First-principles data

Q: What does r2SCAN+rVV10 with HSE06 band edges give for a TiTe2(0001) [P-3m1] contact on LaN(100) [Fm-3m] (remark: this method failed a lab check: a barrier's change between two metals on one substrate)?
A: The n-type SBH is 0.27 eV and the p-type SBH is 0.37 eV.

Task: estimate the r2SCAN+rVV10 result for Sr2Nb2O7(010) [Cmc2_1] on a K2PdCl6(110) [Fm-3m] substrate.
Answer: work of interfacial separation 0.22 J/m², shortest distance across the interface 2.77 angstrom and interfacial dipole 0.61 eV

Q: What does r2SCAN meta-GGA give for a film of GaMo on a-Al2O3 (remark: a learned potential made the glass)?
A: The metal work function after separation from the dielectric is 4.353 eV and the unrelaxed W_sep is 0.789 J/m².

Q: What does r2SCAN with HSE06 band edges give for Si(100) covered by Ti5Si3, with La segregated at the interface (remark: this method failed its lab check)?
A: The n-type SBH is 0.23 eV and the p-type SBH is 0.89 eV.

Task: estimate the r2SCAN+rVV10 result for Pd3Te2(010) [Cmcm] on a ZnGeAs2(110) [I-42d] substrate.
Answer: shortest distance across the interface 2.42 angstrom and interfacial dipole -0.16 eV

Task: estimate the r2SCAN meta-GGA result for a film of crystalline Ta3Zr on a-HfO2, with 7 O/nm² at the interface (remark: a learned potential made the glass).
Answer: metal work function after separation from the dielectric 4.179 eV and unrelaxed W_sep 2.572 J/m²

Q: What does r2SCAN+rVV10 give for Pt(111) [Fm-3m] on an Er(0001) [P6_3/mmc] substrate?
A: The work of interfacial separation is 5.48 J/m², the shortest distance across the interface is 2.62 angstrom and the contact potential difference is 2.35 eV.

Q: What does r2SCAN+rVV10 give for Ti3AlC2(0001) [P6_3/mmc] on a SiO2(10-10) [P3_221] substrate?
A: The shortest distance across the interface is 2.00 angstrom.